Simulation summary

r2SCAN meta-GGA predicts that Ag5Mn4Ga5CrTe15 (space group Cm) (temperature: 300) has a r2SCAN four-phonon scattering fraction for heat-carrying modes at 300 K of 21 % and a phonon mean free path at 50% cumulative lattice thermal conductivity at 300 K (BTE, r2SCAN) of 82.8 nm.
Boltzmann equation in the hybrid HSE06 gives Os8Al4Ge3Si6 (space group C2/c) (temperature: 300) a Tr(κph)/3 at 300 K at the HSE06 level of 2.15 W m-1 K-1, a lowest principal lattice thermal conductivity (LTC) at 300 K from an HSE06 phonon BTE calculation of 1.79 W m-1 K-1, a κL,max/κL,min at 300 K (HSE06, BTE) of 1.41, a mean phonon Γ/ω (HSE06, 300 K) of 1.9 % and a coherence (tunnelling) conductivity normalised to total κL at 300 K (HSE06 + BTE) of 23.22 %.
HSE06 hybrid DFT gives ZnSn3O4 (space group Fm-3m) a magnetic moment of 0.0 μB/atom.
HSE06 hybrid DFT predicts that HgGa2Ge2Si4Se2 (space group P-3m1) has an electron Fermi-surface complexity factor calculated with the HSE06 hybrid functional of 3.4, a smallest principal electron effective mass (HSE06) of 0.27 m₀, a largest principal electron effective mass (HSE06) of 0.27 m₀, a smallest HSE06-calculated vertical energy difference between the electron band and the next band near the CB edge of 0.15 eV, an assured Fermi surface complexity factor for electrons from HSE06 of 0.9 and an assured electron DOS mass mde calculated with the HSE06 hybrid functional of 0.15 m₀.
r2SCAN meta-GGA gives the Cr5C4N(021) surface (space group Amm2) (no spin) a surface energy per unit area of 3.8 J/m².
r2SCAN meta-GGA predicts that Co4Mn19S14 (space group Amm2) has a mass per unit volume of 4.06 g/cm³, an energy above the lowest-energy combination of other phases of 51 meV/atom, a crystal binding energy relative to isolated atoms of 4.13 eV/atom and a density of states at the Fermi level of 0.14 per eV per atom.
r2SCAN meta-GGA gives ordered BeSn0.5Si0.5P2 (space group P-4m2) an average volume per atom of 18 Å3/atom.
r2SCAN+rVV10 gives the (010) surface of Rb4Sr3Bi(CO3)4SF3 (space group Pmm2) a surface energy per unit area of 0.3 J/m².
r2SCAN meta-GGA predicts that ScMoC2 (space group P6_3/mmc) has a mass per unit volume of 6.19 g/cm³, an energy above the lowest-energy combination of other phases of -1 meV/atom, a crystal binding energy relative to isolated atoms of 6.68 eV/atom and a density of states at the Fermi level of 0.35 per eV per atom.
r2SCAN+rVV10 gives the Ba2SnSbO6(101) surface (space group P4/mmm) a surface energy per unit area of 1.0 J/m².
r2SCAN meta-GGA predicts that the ZnBeMn2Ga4Mo3O16(01-12) surface (space group P3m1) (remark: may be polar) has a surface energy per unit area of 1.4 J/m².
r2SCAN meta-GGA gives the PtGaIrTeS2(20-1) surface (space group P2_1) an electron work function of 5.1 eV.